According to HSE06 hybrid DFT, Mo8C3P [P422] (remark: doubtful: the cell and its end members may not have kept one structure) has a formation energy referenced to the I4/mcm phases of Mo$_{2}$P and Mo$_{2}$C of 56.48 meV/atom.